compound & space group & functional & distance to the next valence band of its spin [eV] & distance to the valence top of the other spin [eV] \\
\hline
RbZnPuF6 & Imma, No. 74 & r2SCAN & 0.00 & 2.92 \\